Calculated properties

| formula | space group | case | method | lattice parameter a [Å] | cell parameter along the c axis [Å] | average distance from the dopant site to its 12 nearest neighbors [Å] | relative variation of the volume per atom [%] |
|---|---|---|---|---|---|---|---|
| Mg7Ti | #187 | lithium dopant on a magnesium site (site 1 of 3), substituted fraction x = 1/21 | GGA-PBE | 6.358 | 5.010 | 3.126 | -0.505 |